HSE06 predicts that cuprite Cu2O has a calculated min. direct gap of 1.983 eV. When Cu2O (Pn-3m) is measured, the band gap is 2.1 eV (cuprite).
PBE+D3(BJ) predicts that N substituting for O (site 3 of 3) in Sb2O5 (Cmcm) (1 in 30) has an a of 4.003 Å, a cell length b of 10.16 Å, a unit cell dimension c of 9.749 Å, a doped-site bond distance d_avg, averaged over the 3 nearest neighbours of 2.107 Å and a relative change in volume per atom of 0.418 %.